Simulation summary

* Mg2STe in I-42d: HSE06 atomic volume 28 Å³ per atom
* GdPd2SiGe in Cmcm: BEEF-vdW (remark: doubtful: it includes the strain energy of another functional's geometry) formation enthalpy -0.8 eV atom⁻¹
* ordered Co3Si1.5Ge0.5 in Cm: RPA@r2SCAN formation enthalpy -0.1 eV atom⁻¹
* Sr3AgIn in Cmcm, (001)-oriented surface, 8.5-Å-thick slab: r2SCAN+D3(BJ)-ATM surface energy γ 0.6 J/m^2
* manganese aluminum germanide in I4mm: SevenNet-0 (machine-learned potential) Voigt–Reuss–Hill shear modulus 42.20 GPa, E_Hill 114.2 GPa, elastic constant C11 143.2 GPa, elastic constant C12 116.5 GPa, elastic constant C13 100.4 GPa, elastic constant C33 279.6 GPa
* Pt3Cu7 in P-1, neutral copper-site vacancy (site 1 of 4), 30-atom simulation cell: HSE06 DOS near EF (about ±0.4 eV) 0.274 states/eV per atom
* Ba2Cu2O3, (100)-cut slab, ≈13-Å-thick layer, indices in the ordered crystal's lattice basis: PBEsol a-axis length 4.033 Å, lattice parameter b 5.503 Å, average nearest-neighbor distance ⟨dNN⟩ 1.970 Å, thickness t measured between outermost atomic centres 10.54 Å
* Ba3TaNbCrO9 in P3m1: HSE06 DOS near EF (about ±0.4 eV) 0.079 states/eV per atom, spin polarisation in the vicinity of the Fermi level -99.15 %, maximum local spin moment 2.523 μ_B
* ordered Ba0.5Sr0.5TiO3 in R3m: HSE06 atomic volume 12 Å³ per atom
* SrIn6Ga2 in P4/mmm, neutral interstitial carbon, 36-site supercell, all Δμ = 0 relative to the elemental phases: SG4 (remark: doubtful: it includes the strain energy of another functional's geometry) energy of formation 2.9 eV
* Ti2TaSi2 in P4/mbm, (101)-oriented surface, 9.0-Å-thick slab: PET-MAD-S 1.6 (machine-learned potential) surface energy γ 2.7 J/m^2
* YScSb2, (001)-cut slab, parent-cubic {110} orientation, with a thickness of about 8 Å: rMS-RPBEl workfunction 3.8 eV